Computed values

With RPBE//rev-vdW-DF2, we obtain for Ir(cyclo[C(CHCH3)CHCHCHCH]) adsorbed on Ir(211) (remark: the same calculation in rev-vdW-DF2 missed its lab check) a formation energy with Ir(s), CH₄(g) and H₂(g) as reference states of 6.85 eV.

Calculations on interstitial H in amorphous In-Zn-O with an In/Zn atomic ratio of 1/1 (mean over 8 sites with 1 In + 1 Zn around the site, Fermi level at the conduction band minimum, against ½H2) with HSE06 (remark: a learned potential made the glass; not checked against measurements; some of its traps are shallow in r2SCAN, and may ionise in a larger cell) yield an E_form at charge -1 (only hydride sites included at charge -1) of 1.30 eV.

Calculations on a substitutional fluorine impurity (F_O) in amorphous In-Ga-Zn-O of composition In:Ga:Zn = 1:4:1 (in place of an O atom that had three Ga neighbors at 1.81, 1.93 and 1.94 Å, Fermi level at the bottom of the conduction band, with 1/2 F₂ and 1/2 O₂ as references) with HSE06 (remark: a learned potential made the glass; not checked against measurements; one site in one model; the ion has left its site, so it's more like an interstitial near a neutral vacancy) yield a defect formation energy E^f[X^q] for q = -1 of 0.75 eV.

With r2SCAN+rVV10//rev-vdW-DF2, we obtain for CH2C(C)C adsorbed on Ru(10-15) (remark: the same calculation in rev-vdW-DF2 missed its lab check) a formation energy relative to CH₄(g) and H₂(g) of 4.24 eV.